Computed values

Sr5CaGe2O2 (space group I4/mmm) by MACE-MPA-0 (machine-learned potential) -> incompressibility 51 GPa
tetragonal Y3NiAg2 (space group P4/mmm) by r²SCAN -> incompressibility 77 GPa
rhombohedral Sr4As2BrI (space group R-3m) by PET-OMat-S (machine-learned potential) -> incompressibility 25 GPa
NaCa2AgBr6 (space group R3) by GGA-PBEsol -> incompressibility 28 GPa
In3YSb2Se6 (space group Cm) by GGA-PBEsol -> incompressibility 35 GPa
AcLaTl2Se2S2 (space group P2/m) by HSE12s -> incompressibility 38 GPa
hexagonal Rb2AuCuTe2 (space group P-6m2) by MACE-MPA-0 (machine-learned potential) -> incompressibility 27 GPa
In7AlP8 (space group R3m) by GGA-PBEsol -> incompressibility 69 GPa
Na2SrMgBi2 (space group P-4m2) by GGA-PBEsol -> incompressibility 20 GPa
cubic Ba4Pt (space group Pm-3m) by HSE -> incompressibility 17 GPa
tetragonal Sr2PtZn (space group P4/mmm) by GGA-PBEsol -> incompressibility 42 GPa
orthorhombic CdPbPAs (space group I212121) by PET-OMAD-S (machine-learned potential) -> incompressibility 50 GPa